orthorhombic TaCoMo [Imma], superlattice with 1/1 periodicity | DFT-r2SCAN | bulk elastic modulus: 252 GPa
tetragonal Nb5RuSiGe [P-4m2], superlattice with 2/2 periodicity | DFT-PBEsol | bulk elastic modulus: 212 GPa